Simulation summary

1. amorphous In-Ga-O with In:Ga = 3:1, O atom (bonded to 3 In; 2.40 Å from the defect) at interstitial H (charge -1; as a hydroxyl; nearest metals In at 2.6 Å, Ga at 2.6 Å, In at 2.8 Å, In at 2.8 Å and In at 3.1 Å): r²SCAN (remark: not checked against measurements; a learned potential made the glass; it may ionize in a larger cell; metals trap two of the electrons, and in HSE06 such forms are almost never as stable as charge +1; includes a lasting rearrangement of the glass; without the cell's charged background, about 0.2 eV higher per unit of positive charge; with the core hole its sign may differ) initial-state contribution to the O 1s binding energy shift from the average over O atoms in the defect-free film -0.51 eV, initial-state contribution to the O 1s binding energy shift, referenced to the same atom with no defect present 0.13 eV